RPBE//rev-vdW-DF2 run on dissociation step *CH2OH → *CH2 + *OH on the (100) facet of CoSi terminated by both Co and Si (remark: not checked against measurements) finished: reaction energy for separately adsorbed reactants and products = -0.97 eV
HSE06-D3(BJ)//r2SCAN+rVV10 run on otherwise H-covered Si(001)-2×1, reaction SnCl4(g) → SnCl3* + Cl* (dissociative adsorption) at neighbouring atoms of two dimers in one row (bare Ge and bare Ge), 2.36 nm² cell (remark: not checked against measurements) finished: energy of the product relative to the separated reactants = -3.09 eV
HSE06-D3(BJ)//r2SCAN+rVV10 run on a-Al2O3 (7.2 OH/nm²), reaction O-H* + Si3H8 → O-SiH(SiH3)2* + H2, 1.11 nm² surface unit cell (remark: not checked against measurements; one patch of a glass that a learned potential made; other bonds change too; the slab has a lower form) finished: reaction energy from the separated reactants to the adsorbed products = -0.90 eV, E(separated products) − E(separated reactants) = -0.76 eV, gaseous product desorption energy = 0.13 eV
r2SCAN+rVV10 run on methylated amorphous SiO2 (a model of SiOCH), with 2.8 Si-CH3 and 1.4 OH per nm², reaction BuCCH → C6H9* + H* (by C-H scission, opening one of the surface's Si-O bonds; BuCCH = 1-hexyne), 1.45 nm² cell (remark: not checked against measurements; one patch of a glass that a learned potential made; the slab may have a lower form) finished: ΔE, separated reactants → adsorbed products, annealed surface = -0.42 eV